Calculations on AuRa in P6_3/mmc with r2SCAN meta-GGA yield a V/N of 40 Å³ per atom. With r2SCAN meta-GGA, we obtain for LuRu2Si2 in I4/mmm a formation enthalpy of -0.9 eV per atom. Calculations on Cu5Sb3Sn in Imm2 with DFT-LDA yield a net spin moment of 0.0 μ_B/atom. With r2SCAN meta-GGA, we obtain for Ca2CdPd3 in R-3m a V/N of 20 Å³ per atom. With r2SCAN meta-GGA, we obtain for Ag4S6SeTe in Cm (element: S) a mean screening shift of the S 2p3/2 core level of 0.22 eV. Calculations on H2Se3Ti in P2_1 with r2SCAN+D4 yield a net spin moment of 0.0 μ_B/atom. With r2SCAN+rVV10, we obtain for As4Bi3La in Pm-3m a ρ of 8.03 g/cc, a decomposition energy (negative if stable) of 85 meV atom⁻¹ and an atomisation energy per atom of 3.42 eV per atom. With HSE06 hybrid DFT, we obtain for Ga2BAs3O12 in C2 a calculated energy gap of 5.9 eV.